Calculated properties

Crystal; Case; Theory; Remark; Et − Ev (-1/-2), 4H-SiC [eV]; EC − ε(-1/-2) of 4H-SiC [eV]; Et − Ev (-1/-2), a-SiO₂ [eV]; Thermodynamic transition level (-1/-2), energy below the conduction band minimum of amorphous SiO₂ [eV]
C on Si's site near the interface of nitrided SiO2 on the polar faces of 4H-SiC; 0.9 Å into the amorphous SiO2 from interface 2, the C face, (000-1), of 4H-SiC against nitrided SiO2, at a site bonded to 1 C + 3 O; HSE06; "one site in one model; a metastable level; includes a wider rearrangement of the stack; its depth differs with its charge; this method missed its lab check"; 2.49; 0.65; 4.76; 2.71